DFT results

Q: What does r2SCAN+rVV10 give for a germanium atom occupying a molybdenum lattice site (GeMo) in molybdenite (MoS2) (#194)?
A: The shortest Ge–S separation, defect charge -1 is 2.40 Å, the displacement of Ge from the lattice site in charge state -1 is 0.06 Å, the shortest Ge–S separation, defect charge -2 is 2.40 Å and the displacement of Ge from the lattice site in charge state -2 is 0.03 Å.

Q: What does r2SCAN+rVV10 give for a germanium atom occupying a sulfur lattice site (GeS) in wurtzite CdS?
A: The shortest Ge–S separation, defect charge +4 is 2.47 Å, the displacement of Ge from the lattice site in charge state +4 is 2.01 Å, the shortest Ge–S separation, defect charge +2 is 2.51 Å and the displacement of Ge from the lattice site in charge state +2 is 2.41 Å.